[r2SCAN+rVV10] RbAgHgBr5 (C2/c): atomic volume = 33.0 Å³/atom